First-principles data

When an As vacancy near the As-terminated GaAs(001)/Al2O3 interface (6.5 Å into the GaAs from interface 1, the upper As-terminated (001) face of GaAs against Al2O3, at a site bonded to 4 Ga) is calculated with HSE (remark: one site in one model; the defect moves or rebonds away from this site), the spin-only total magnetic moment of the supercell, charge state -2 is 1 μB, the shortest distance between Ga atoms on opposite sides of the vacancy, charge state -2 is 2.47 Å and the Hirshfeld spin moment of the Ga atom carrying the most spin, charge state -2 is 0.18 μB.

When C-on-Si substitution near the SiO2/4H-SiC interface in polar-face model 3 (5.1 Å into amorphous SiO2 from interface 1 (Si face, (0001), of 4H-SiC), site bonded to 4 O) is calculated with HSE (remark: one site in one model), the spin-only total magnetic moment of the supercell, charge state -1 is 1 μB, the nearest-neighbor distance of the C atom, to O, charge state -1 is 1.362 Å, the atomic charge of C in the intrinsic atomic orbital basis, charge state -1 is 0.48 e and the Hirshfeld spin moment of the C atom carrying the most spin, charge state -1 is 0.56 μB.

When an N vacancy with added H and F near the interface of Al2O3 on GaN(0001) (1.5 Å into the GaN from interface 1, the Ga face, (0001), of GaN against Al2O3) is calculated with HSE (remark: one site in one model), the spin-only total magnetic moment of the supercell, charge state -3 is 0.00 μB.

We ran HSE on a Ga vacancy near the interface of pseudomorphic Al0.5Ga0.5N on GaN(0001) (3.6 Å into the GaN from interface 1, the Ga face, (0001), of GaN against Al0.5Ga0.5N, at a site bonded to 4 N) (remark: one site in one model; the defect moves or rebonds away from this site) and found that its spin-only total magnetic moment of the supercell, charge state +4 is 1 μB, its shortest distance between N atoms on opposite sides of the vacancy, charge state +4 is 1.43 Å and its Hirshfeld spin moment of the N atom carrying the most spin, charge state +4 is 0.41 μB.

We ran HSE on an As vacancy near the interface of Al0.25Ga0.75As strained in-plane to the GaAs(001) lattice (7.8 angstroms inside the Al0.25Ga0.75As from interface 2, at a site with 1 Al and 3 Ga bonds) (remark: one site in one model) and found that its spin-only total magnetic moment of the supercell, charge state +2 is 1 μB, its shortest distance between neighboring atoms across the vacancy, Al-Ga, charge state +2 is 4.25 Å and its Hirshfeld spin moment of the Al atom carrying the most spin, charge state +2 is 0.30 μB.

When extra N atom at an interstitial site near the amorphous HfO2/amorphous In3GaZn2O8 interface (0.6 Å into the amorphous In3GaZn2O8 from interface 2, bonded to 2 O at charge +3, bonded to 2 Hf + 1 In + 1 O at charge -1) is calculated with HSE (remark: one site in one model), the spin-only total magnetic moment of the supercell, charge state +2 is 1 μB, the nearest-neighbor distance of the N atom, to O, charge state +2 is 1.312 Å, the atomic charge of N in the intrinsic atomic orbital basis, charge state +2 is 0.01 e and the Hirshfeld spin moment of the N atom carrying the most spin, charge state +2 is 0.43 μB.

When a Si vacancy near the Si4O5N2/Si(001) interface (5.1 Å deep on the Si side of interface 1, 4 Si bonds at the site) is calculated with HSE (remark: one site in one model), the spin-only total magnetic moment of the supercell, charge state -1 is 1 μB, the shortest distance between Si atoms on opposite sides of the vacancy, charge state -1 is 2.56 Å and the Hirshfeld spin moment of the Si atom carrying the most spin, charge state -1 is 0.22 μB.

We ran HSE on Si on Hf's site near the interface of monoclinic HfO2(001) on amorphous SiO2 (depth 3.9 Å into m-HfO2 measured from interface 1, 7 O neighbours) (remark: one site in one model) and found that its spin-only total magnetic moment of the supercell, charge state -2 is 0.00 μB, its nearest-neighbor distance of the Si atom, to O, charge state -2 is 1.721 Å and its atomic charge of Si in the intrinsic atomic orbital basis, charge state -2 is 0.84 e.